compound & space group & functional & result \\
\hline
C14 YMg2 & P63/mmc & r²SCAN & spectral bandwidth of optical hyperbolicity 0.00 eV; CIE 1976 a,b chroma 7; CIELAB lightness 74; a* 3; CIELAB yellow-blue coordinate b* -6; smallest principal value of ħω_p 3.05 eV \\
ReNbTi$_{2}$ & Fm-3m & r²SCAN & spectral bandwidth of optical hyperbolicity 0.00 eV; CIE 1976 a,b chroma 3; CIELAB lightness 75; a* 1; CIELAB yellow-blue coordinate b* -3; smallest principal value of ħω_p 5.27 eV \\
Cu$_{4}$SrP$_{2}$ & R-3m & r²SCAN & spectral bandwidth of optical hyperbolicity 0.00 eV; CIE 1976 a,b chroma 1; CIELAB lightness 73; a* -1; CIELAB yellow-blue coordinate b* 1; smallest principal value of ħω_p 2.60 eV \\
Bi$_{3}$Ba$_{2}$Li & I4mm & r2SCAN+rVV10 & spectral bandwidth of optical hyperbolicity 1.63 eV; CIE 1976 a,b chroma 15; CIELAB lightness 60; a* 13; CIELAB yellow-blue coordinate b* -8; smallest principal value of ħω_p 0.39 eV \\
Na3Au & P63/mcm & r²SCAN & spectral bandwidth of optical hyperbolicity 0.00 eV; CIE 1976 a,b chroma 2; CIELAB lightness 91; a* 0.00; CIELAB yellow-blue coordinate b* 2; smallest principal value of ħω_p 4.45 eV \\
NbSbS$_{2}$ & P6$_{3}$/mmc & r²SCAN & spectral bandwidth of optical hyperbolicity 0.78 eV; CIE 1976 a,b chroma 4; CIELAB lightness 75; a* 3; CIELAB yellow-blue coordinate b* 2; smallest principal value of ħω_p 1.10 eV \\
Pd$_{2}$MgLi$_{3}$Ge$_{2}$ & P3m1 & r²SCAN & spectral bandwidth of optical hyperbolicity 0.00 eV; CIE 1976 a,b chroma 11; CIELAB lightness 81; a* 2; CIELAB yellow-blue coordinate b* 10; smallest principal value of ħω_p 3.30 eV \\
Mg4Cd2In2Te & I4/mmm & r²SCAN & spectral bandwidth of optical hyperbolicity 0.00 eV; CIE 1976 a,b chroma 3; CIELAB lightness 93; a* -2; CIELAB yellow-blue coordinate b* 3; smallest principal value of ħω_p 4.38 eV \\
Mg2AuAl3 & R-3m & r²SCAN & spectral bandwidth of optical hyperbolicity 0.00 eV; CIE 1976 a,b chroma 4; CIELAB lightness 89; a* 4; CIELAB yellow-blue coordinate b* 0.00; smallest principal value of ħω_p 6.44 eV \\
GaAu & P2$_{1}$3 & r²SCAN & spectral bandwidth of optical hyperbolicity 0.00 eV; CIE 1976 a,b chroma 2; CIELAB lightness 94; a* -2; CIELAB yellow-blue coordinate b* -1; smallest principal value of ħω_p 8.29 eV \\
ScRu3C & Pm-3m & r²SCAN & spectral bandwidth of optical hyperbolicity 0.00 eV; CIE 1976 a,b chroma 7; CIELAB lightness 75; a* 0.00; CIELAB yellow-blue coordinate b* -7; smallest principal value of ħω_p 4.39 eV \\
LiPt2Zn & Fm-3m & r²SCAN & spectral bandwidth of optical hyperbolicity 0.00 eV; CIE 1976 a,b chroma 2; CIELAB lightness 83; a* 1; CIELAB yellow-blue coordinate b* 1; smallest principal value of ħω_p 6.94 eV \\
Pd5IrTe4 & C2 & r2SCAN+rVV10 & spectral bandwidth of optical hyperbolicity 0.00 eV; CIE 1976 a,b chroma 7; CIELAB lightness 81; a* -2; CIELAB yellow-blue coordinate b* 6; smallest principal value of ħω_p 2.77 eV \\
FeOCl-type TiNI & - & r²SCAN & spectral bandwidth of optical hyperbolicity 0.00 eV; CIE 1976 a,b chroma 3; CIELAB lightness 66; a* 2; CIELAB yellow-blue coordinate b* -3; flat-surface solar absorptance 68 % \\
Cu$_{2}$HfP$_{2}$ & P-3m1 & r²SCAN & spectral bandwidth of optical hyperbolicity 0.00 eV; CIE 1976 a,b chroma 3; CIELAB lightness 71; a* 0.00; CIELAB yellow-blue coordinate b* -3; smallest principal value of ħω_p 2.43 eV \\
Bi$_{2}$Pd$_{2}$Sr & P2$_{1}$/m & r2SCAN+rVV10 & spectral bandwidth of optical hyperbolicity 0.00 eV; CIE 1976 a,b chroma 18; CIELAB lightness 73; a* 7; CIELAB yellow-blue coordinate b* 17; smallest principal value of ħω_p 2.83 eV \\
MgPdIn & Pnma & r²SCAN & spectral bandwidth of optical hyperbolicity 0.00 eV; CIE 1976 a,b chroma 3; CIELAB lightness 83; a* -1; CIELAB yellow-blue coordinate b* 3; smallest principal value of ħω_p 5.43 eV \\
In$_{3}$TlCa$_{2}$ & P3m1 & r²SCAN & spectral bandwidth of optical hyperbolicity 0.01 eV; CIE 1976 a,b chroma 2; CIELAB lightness 87; a* -1; CIELAB yellow-blue coordinate b* 2; smallest principal value of ħω_p 1.54 eV \\
L12 AlPt$_{3}$ & - & r²SCAN & spectral bandwidth of optical hyperbolicity 0.00 eV; CIE 1976 a,b chroma 4; CIELAB lightness 83; a* 1; CIELAB yellow-blue coordinate b* -4; smallest principal value of ħω_p 4.75 eV \\
ZnCaGe & P-6m2 & r²SCAN & spectral bandwidth of optical hyperbolicity 0.01 eV; CIE 1976 a,b chroma 9; CIELAB lightness 78; a* -5; CIELAB yellow-blue coordinate b* 7; smallest principal value of ħω_p 1.26 eV \\
MnP-type PdSi & Pnma & r²SCAN & spectral bandwidth of optical hyperbolicity 0.00 eV; CIE 1976 a,b chroma 2; CIELAB lightness 75; a* 0.00; CIELAB yellow-blue coordinate b* -2; smallest principal value of ħω_p 4.94 eV \\
PdSe$_{2}$ & Pa-3 & r2SCAN+rVV10 & spectral bandwidth of optical hyperbolicity 0.00 eV; CIE 1976 a,b chroma 6; CIELAB lightness 70; a* 0.00; CIELAB yellow-blue coordinate b* -6; smallest principal value of ħω_p 3.53 eV \\
KTe$_{3}$ & Cmcm & r2SCAN+rVV10 & spectral bandwidth of optical hyperbolicity 3.69 eV; CIE 1976 a,b chroma 0.00; CIELAB lightness 86; a* 0.00; CIELAB yellow-blue coordinate b* 0.00; smallest principal value of ħω_p 0.14 eV \\
Sn$_{4}$BaP$_{5}$ & R-3m & r²SCAN & spectral bandwidth of optical hyperbolicity 0.15 eV; CIE 1976 a,b chroma 4; CIELAB lightness 76; a* -4; CIELAB yellow-blue coordinate b* -3; smallest principal value of ħω_p 1.87 eV \\